Computed values

Compound & Symmetry & System & Method & Remark & Result \\
\hline
pseudomorphic iridium on rhodium (111) & - & 1 monolayer & r2SCAN+rVV10 & the slab's magnetism may be an artefact & work function 5.62 eV; shortest distance from the first layer to substrate Rh 2.66 Å; Bader charge per atom of the first layer -0.09 e; magnitude of the top layer's Hirshfeld spin moment per atom 0.00 μB; top layer's d-band centre relative to the Fermi level -2.33 eV \\
atomic H adlayer on Si-terminated TiSi(210) (b < c < a) & - & 0.97 nm² cell & rev-vdW-DF2 & - & work function (14.4 per nm²) 4.36 eV; mean Bader charge per adsorbate (14.4 per nm²) -0.57 e; work function (16.4 per nm²) 4.41 eV; mean Bader charge per adsorbate (16.4 per nm²) -0.55 e; work function (20.5 per nm²) 4.46 eV; mean Bader charge per adsorbate (20.5 per nm²) -0.56 e \\
CH$_{2}$CHCH$_{2}$ adlayer on the Al/Ni-terminated NiAl(110) surface & - & 0.94 nm² cell & rev-vdW-DF2 & - & work function (1.1 per nm²) 4.38 eV; mean Bader charge per adsorbate (1.1 per nm²) -0.70 e; work function (2.1 per nm²) 4.02 eV; mean Bader charge per adsorbate (2.1 per nm²) -0.58 e; work function (3.2 per nm²) 3.77 eV; mean Bader charge per adsorbate (3.2 per nm²) -0.56 e \\
NO adlayer on the Si-terminated Mo$_{5}$Si$_{3}$(110) surface & - & 1.01 nm² cell & rev-vdW-DF2 & the surface itself rearranges & work function (9.9 per nm²) 6.36 eV; mean Bader charge per adsorbate (9.9 per nm²) -1.59 e; work function (10.9 per nm²) 6.36 eV; mean Bader charge per adsorbate (10.9 per nm²) -1.54 e \\
TaN & P-6m2 & free-standing 0.61 nm diameter [2-1-10] nanowire, 8 atoms per repeat, as Ta4N4 & PBEsol on rescaled r2SCAN geometries & this method missed its lab check on elements' work functions & work function 4.32 eV \\
pseudomorphic cobalt on rhenium (0001) & - & 1 monolayer & r2SCAN+rVV10 & - & work function 4.43 eV; shortest distance from the first layer to substrate Re 2.53 Å; Bader charge per atom of the first layer -0.01 e; magnitude of the top layer's Hirshfeld spin moment per atom 1.82 μB; top layer's d-band centre relative to the Fermi level -1.55 eV \\
Mo on free-standing graphene with a quadruple vacancy formed by removing one C and its three nearest neighbours & - & where it lands, in a periodic sheet of 68 atoms & r2SCAN+rVV10 & - & work function (on the atom's side) 4.81 eV \\
SiCl adlayer on the Si-terminated TaSi$_{2}$(10-12) surface & - & 1.53 nm² cell & rev-vdW-DF2 & - & work function (0.7 per nm²) 5.04 eV; mean Bader charge per adsorbate (0.7 per nm²) -0.33 e; work function (2.6 per nm²) 5.17 eV; mean Bader charge per adsorbate (2.6 per nm²) -0.27 e; work function (3.9 per nm²) 5.27 eV; mean Bader charge per adsorbate (3.9 per nm²) -0.27 e \\
an adlayer of SiCl on Si-terminated ZrSi2(021) (axes c < a < b) & - & 0.92 nm² cell & rev-vdW-DF2 & - & work function (5.5 per nm²) 5.54 eV; mean Bader charge per adsorbate (5.5 per nm²) -0.17 e; work function (6.6 per nm²) 5.43 eV; mean Bader charge per adsorbate (6.6 per nm²) -0.13 e; work function (7.6 per nm²) 5.36 eV; mean Bader charge per adsorbate (7.6 per nm²) -0.18 e \\
N adsorbed on clean Mo(100), coverage 7.6 nm⁻² & - & 0.79 nm² cell & RPBE//r2SCAN+rVV10 & r2SCAN+rVV10 missed its lab check on level shifts; r2SCAN+rVV10's magnetism here may be an artefact & work function 3.42 eV; change in work function from the unmodified surface -0.49 eV \\
coherent epitaxial Al layer on a one-monolayer-thick WS$_{2}$ sheet & - & 2 monolayers & r2SCAN+rVV10 & - & work function 4.44 eV; shortest distance from the first layer to substrate S 2.55 Å; Bader charge per atom of the first layer 0.23 e; magnitude of the top layer's Hirshfeld spin moment per atom 0.00 μB \\
CH$_{3}$C adlayer on the Co/Si-terminated CoSi$_{2}$(110) surface & - & 1.21 nm² cell & rev-vdW-DF2 & the surface itself rearranges; lies above a mixture of thinner and denser layers in rev-vdW-DF2 & work function (9.1 per nm²) 3.77 eV; mean Bader charge per adsorbate (9.1 per nm²) -1.58 e \\
WSi$_{2}$ (tungsten silicide) & I4/mmm & unsupported (101) film with a thickness of 0.59 nm, made, 6 atomic layers, both faces Si-terminated and cut 0.99 Å above the next W layer & PBEsol on rescaled r2SCAN geometries & this method missed its lab check on elements' work functions & work function 5.02 eV \\
an adlayer of atomic N on Ru(0001) & - & 1.02 nm² cell & rev-vdW-DF2 & - & work function (1.0 per nm²) 5.36 eV; mean Bader charge per adsorbate (1.0 per nm²) -0.87 e; work function (3.9 per nm²) 5.59 eV; mean Bader charge per adsorbate (3.9 per nm²) -0.85 e; work function (5.9 per nm²) 5.84 eV; mean Bader charge per adsorbate (5.9 per nm²) -0.81 e \\
Sc adatom (single atom) on defect-free freestanding graphene & - & where it lands, in a periodic sheet of 72 atoms & r2SCAN+rVV10 & - & work function (on the atom's side) 3.25 eV \\
adlayer of atomic Si on Ni/Si-terminated NiSi(010) (axes b < a < c) & - & 1.16 nm² cell & rev-vdW-DF2 & - & work function (0.9 per nm²) 4.93 eV; mean Bader charge per adsorbate (0.9 per nm²) 0.29 e; work function (3.5 per nm²) 4.84 eV; mean Bader charge per adsorbate (3.5 per nm²) 0.25 e; work function (6.9 per nm²) 4.81 eV; mean Bader charge per adsorbate (6.9 per nm²) 0.18 e \\
I adlayer on the Al-terminated θ-CuAl$_{2}$(001) surface & - & 1.46 nm² cell & rev-vdW-DF2 & the surface itself rearranges & work function (7.5 per nm²) 4.92 eV; mean Bader charge per adsorbate (7.5 per nm²) -0.64 e; work function (8.2 per nm²) 5.02 eV; mean Bader charge per adsorbate (8.2 per nm²) -0.63 e \\
one Cu atom on free-standing monolayer 1H-TaS2 with O in place of one S of the upper face & - & where it lands from above, in a periodic sheet of 48 atoms & rev-vdW-DF2 & - & work function (on the atom's side) 5.69 eV \\
Cu (copper) & Fm-3m & unsupported (111) film with a thickness of 3.1 nm, made, 15 atomic layers, with 9 H atoms/nm² adsorbed in an ordered layer on the top face & DFT-r2SCAN & this method missed its lab check on elements' work functions & work function (mean of the top and bottom faces) 4.83 eV \\
one Rh atom on a free-standing graphene membrane from which one C atom has been removed & - & where it lands, in a periodic sheet of 71 atoms & r2SCAN+rVV10 & - & work function (on the atom's side) 3.93 eV \\
clean TiN(100) surface & - & full inhibitor layer of trimethoxy(phenyl)silane (bound by SiPh(OMe)3 → SiC8H11O2* + CH3O*), 1.78 nm² cell, 1.1 molecules per nm² & r2SCAN+rVV10 & the full layer's count is a toss-up & work function 2.24 eV \\
pseudomorphic rhodium on palladium (100) & - & 2 monolayers & r2SCAN+rVV10 & the program warned about an electronic state; the slab's magnetism may be an artefact & work function 4.94 eV; shortest distance from the first layer to substrate Pd 2.74 Å; Bader charge per atom of the first layer 0.10 e; magnitude of the top layer's Hirshfeld spin moment per atom 0.82 μB; top layer's d-band centre relative to the Fermi level -1.80 eV \\
pseudomorphic ruthenium on iridium (110) & - & 2 monolayers & r2SCAN+rVV10 & - & work function 4.49 eV; shortest distance from the first layer to substrate Ir 2.74 Å; Bader charge per atom of the first layer 0.15 e; magnitude of the top layer's Hirshfeld spin moment per atom 0.16 μB; top layer's d-band centre relative to the Fermi level -1.52 eV \\
pseudomorphic zirconium on titanium (0001) & - & 3 monolayers & r2SCAN+rVV10 & the slab's magnetism may be an artefact & work function 4.49 eV; shortest distance from the first layer to substrate Ti 3.07 Å; magnitude of the top layer's Hirshfeld spin moment per atom 0.50 μB; top layer's d-band centre relative to the Fermi level 1.68 eV \\